Computed values

Crystal, Case, Method, Remark, ΔE = E_final − E_initial [eV]
an O vacancy near the interface of amorphous La2O3 on amorphous SiO2, "0.3 Å into the amorphous SiO2 from interface 1, total charge +2, reaction: H in the O vacancy + H on a nearby anion → the vacancy + H2", HISS, "one path at one site in one model; the end was held apart, and is no minimum; the H2 is bound to the site; the reactants have a lower arrangement; not checked against measurements", 1.93
intact Hf–O bond close to the HfO2/GaAs(110) interface, "1.8 Å into the amorphous HfO2 from interface 1, the upper (110) face of GaAs against HfO2, total charge 0, reaction: Hf-O + H2 → Hf-H + H-O", HISS, one path at one site in one model; the reactants have a lower arrangement; the products have a lower arrangement; not checked against measurements, 0.71
"near-interface Ge dangling bond (back bonds: 2 Ge, 1 O) in HfO2 on Ge(001)", "0.4 Å into the Ge from interface 2, the lower (001) face of Ge against HfO2, total charge 0, reaction: Ge-H + H′2 → Ge-H′ + HH′", DFT (r2SCAN), one path at one site in one model; an end point may not be fully relaxed; the path dips below its start; not checked against measurements, 0.00
"near-interface As dangling bond back-bonded to one Al, one Ga and one In in Al2O3/As-terminated In0.5Ga0.5As(001)", "1.1 Å into the In0.5Ga0.5As from interface 1, the upper As-terminated (001) face of In0.5Ga0.5As against Al2O3, total charge 0, reaction: among the atoms of As-H + HF, a step that breaks As-H, Al-O and F-H and forms As-As, O-Al, O-Al, Al-O, Al-O and H-H", hybrid DFT (HSE06), one path at one site in one model; an end point may not be fully relaxed; may include a change elsewhere in the stack; not checked against measurements, -1.41
regular bond between Si and O near the interface of amorphous SiO2 on β-phase Ga2O3(-201), "1.7 Å into the amorphous SiO2 from interface 1, total charge 0, reaction: Si-O + H2 → Si-H + H-O", hybrid DFT (HSE06), one path at one site in one model; the bonds that change differ from those named; an end point may not be fully relaxed; the reactants have a lower arrangement; not checked against measurements, -0.50